Computed values

## scheelite-type PbWO4 (I41/a)
r²SCAN results
net magnetic moment μ: 0.00 Bohr magnetons per atom

## URhB (P63/mmc)
PBE results
net magnetic moment μ: 0.00 Bohr magnetons per atom

## Co3Ga2Sn (Cmmm)
r²SCAN results
remark: the magnetic order is undecided
net magnetic moment μ: 0.00 Bohr magnetons per atom

## LiN (P4/mmm, no. 123)
r²SCAN results
net magnetic moment μ: 0.00 Bohr magnetons per atom

## SrMgMn2Sn2 (P4/nmm, no. 129)
r²SCAN results
net magnetic moment μ: 0.00 Bohr magnetons per atom

## Li2Fe4O7 (C2, no. 5)
r2SCAN+U results
net magnetic moment μ: 0.00 Bohr magnetons per atom

## Cu4SiAs2P6 (P-1, no. 2)
r2SCANh results
net magnetic moment μ: 0.00 Bohr magnetons per atom

## InAsS4 (I-4, no. 82)
r²SCAN results
net magnetic moment μ: 0.00 Bohr magnetons per atom

## Ca2LaFe3O8 (R-3m)
r2SCAN+U results
net magnetic moment μ: 0.00 Bohr magnetons per atom

## inverse spinel NiGa2O4 (Imma, no. 74)
r2SCAN+U results
net magnetic moment μ: 0.00 Bohr magnetons per atom

## CsInSn2Te6 (P1, no. 1)
HSEsol results
net magnetic moment μ: 0.00 Bohr magnetons per atom

## Tl2MnPt3S6 (P-3m1)
r²SCAN results
net magnetic moment μ: 0.00 Bohr magnetons per atom

## KIrSn4 (I4/mcm, no. 140)
r²SCAN results
net magnetic moment μ: 0.00 Bohr magnetons per atom

## TaNbS (P4/nmm, no. 129)
PBE results
net magnetic moment μ: 0.00 Bohr magnetons per atom

## LiHfIrAu (F-43m, no. 216)
r²SCAN results
net magnetic moment μ: 0.00 Bohr magnetons per atom

## Li6Zn2Si (P-3m1, no. 164)
PBE results
net magnetic moment μ: 0.00 Bohr magnetons per atom

## BaAuZnSb2 (I-4m2, no. 119)
r2SCAN+rVV10 results
net magnetic moment μ: 0.00 Bohr magnetons per atom

## ordered Cs0.5Li0.5Sn (Fd-3m, no. 227)
r²SCAN results
net magnetic moment μ: 0.00 Bohr magnetons per atom

## Pr8Mn7GeO24 (P-1, no. 2)
r2SCAN+U results
remark: 4f moments left out
net magnetic moment μ: 0.72 Bohr magnetons per atom

## CaPtSi3 (I4mm, no. 107)
r²SCAN results
net magnetic moment μ: 0.00 Bohr magnetons per atom

## PbTi2SnO6 (Pmm2, no. 25)
PBEsol results
net magnetic moment μ: 0.00 Bohr magnetons per atom

## WFe4CoAl4 (P4/m, no. 83)
r²SCAN results
net magnetic moment μ: 0.00 Bohr magnetons per atom

## As2TeSe2 (P2_1/c, no. 14)
r2SCAN+rVV10 results
net magnetic moment μ: 0.00 Bohr magnetons per atom

## ZrCuSn (F-43m, no. 216)
PBE results
net magnetic moment μ: 0.00 Bohr magnetons per atom